DFT results

| Crystal | Space group | Case | Theory | Remark | Result |
|---|---|---|---|---|---|
| CoAuSn6 | R-3 | - | PBEsol | - | a-axis lattice constant 6.318 Å; lattice constant c 16.29 Å; ρ_calc 8.564 g/cm³; nearest-neighbor distance averaged over all atoms 2.520 Å; shortest interatomic distance d_min 2.481 Å |
| CaNi4Si2 | P42/mnm | - | PBEsol | - | E_form -0.6 eV atom⁻¹ |
| Na2BaSiSe4 | I-42m | neutral Na vacancy, 32-atom cell | r2SCAN | - | calculated largest spacing between adjacent energy levels near the Fermi level 2.609 eV; calculated energy of the lowest unoccupied state relative to the highest occupied state 0.000 eV |
| (010)-oriented Ag2TlAsS4 surface | I222 | film thickness 16.9 Å | HSE06 | doubtful | surface energy 0.1 J/m² |